| Formula | Symmetry | Case | Functional | Result |
|---|---|---|---|---|
| radium yttrium protactinium oxide Ra2YPaO6 | No. 87 | temperature: 1600 | PET-MAD, by heating in classical dynamics | temperature of its mean structure's first change of symmetry in dynamics under a universal potential 150 K |
| Na2SnSeS2 | No. 9 | - | HSE06 | calculated least direct gap 2.51 eV |
| RbCu3O2 | C2/c | - | DD-r2SCANH with spin-orbit coupling | calculated band gap 3.6 eV |
| MgTiSeCl3 | No. 164 | - | r2SCAN+U+rVV10 | energy of formation -1.8 eV per atom |
| lanthanum bismuth antimonide LaBiSb4 | No. 11 | - | r2SCAN | energy of formation -0.5 eV per atom |
| LiSc2TaC2 | P63/mmc | no spin | r2SCAN | volume 16 Å³ per atom |
| iron aluminum oxide FeAl3O6 | No. 167 | - | r2SCAN+U | shear modulus 138 GPa; Young's modulus 349 GPa |
| lithium cerium phosphide Li2CeP2 | No. 164 | - | r2SCAN | bulk modulus 58 GPa |
| anti-Ruddlesden-Popper Sr4Sb2O | I4/mmm | - | r2SCAN | net moment 0.0 μB per atom |
| sodium tin trifluoride (NaSnF3) | No. 161 | - | DD-r2SCANH with spin-orbit coupling | excess of the least direct gap over the band gap by DD-r2SCANH 0.01 eV |
| cobalt aluminum silicide Co5Al4Si2 | No. 71 | - | r2SCAN | bulk modulus 177 GPa |
| cubic zinc fluorozirconate | - | - | PBE | bulk modulus 79 GPa |
| niobium tungsten boride Nb2WB2 | No. 127 | - | PBE | density 10.52 g/cm³; cohesive energy 7.61 eV/atom; states at Fermi level 0.27 per eV per atom |
| KMnSb | P4/nmm | - | HSE06 | calculated band gap 1.7 eV |
| CsNa5As2 | P-3m1 | - | r2SCAN+rVV10 | net moment 0.0 μB per atom |
| CsNaSiO3 | No. 160 | - | r2SCAN | calculated least direct gap 2.79 eV |